DFT results

Crystal	Space group	Theory	avg. NN distance at the F site (2 neighbors) [Å]
Cr2F5 (dichromium pentafluoride)	C2/c, No. 15	DFT-PBE	1.950